Compound & Symmetry & Case & Functional & Result \\
\hline
tetragonal CdCu2Se4Si & I-4, no. 82 & +1.2% isotropic strain within the (001) plane & RPBE & electron effective mass m* 0.10 m_e \\
hexagonal MnTe & P63/mmc, no. 194 & +1% isotropic strain within the (11-20) plane & MACE-MPA-0 (machine-learned potential) & E_strained − E_unstrained 0.739 meV/atom; average in-plane stress (tensile positive) 0.495 GPa \\